DFT results

Within DFT-LDA, AlPd₇ (space group I4/mmm) (in the unit cell of Ag₇Al) is found to have a computed band gap of 0.0 eV.